Simulation summary

a-HfO2 with 6.7 F/nm², MoCl5 adsorbed, surface cell area 1.19 nm², p = 10 Pa; transition-state theory on rev-vdW-DF2//r2SCAN+rVV10 (remark: not checked against measurements; one patch of a glass that a learned potential made; the slab has a lower form); log10 θ_mol,eq (fractional, non-reactive) at 250 °C -1.8
bare TiN(100), MoCl5 adsorbed on a full inhibitor layer of ethanethiol (bound by EtSH → C2H5S* + ½ H2; 5.0 per nm²), less one molecule per cell,, 1.78 nm² cell, gas at 10 Pa; transition-state theory on rev-vdW-DF2//r2SCAN+rVV10 (remark: not checked against measurements; with estimated vibrations); log10 θ_mol,eq (fractional, non-reactive) at 400 °C 0.0
bare W(110) surface, tetrakis(dimethylamido)molybdenum adsorbed on a full inhibitor layer of butanethiol (bound by BuSH → C4H9S* + ½ H2; 6.1 per nm²), surface cell area 1.48 nm², p = 10 Pa; transition-state theory on rev-vdW-DF2//r2SCAN+rVV10 (remark: not checked against measurements; with estimated vibrations); log10 θ_mol,eq (fractional, non-reactive) at 250 °C -11.8